DFT results

* ruthenium solute at the Σ11[1-10](113) symmetrical tilt grain boundary in face-centered cubic iridium, one solute atom per 0.86 nm²: r2SCAN (remark: not checked against measurements) segregation energy to the free surface, referenced to a substitutional solute in bulk Ir, most favourable site on either fracture surface (negative favours segregation) -0.05 eV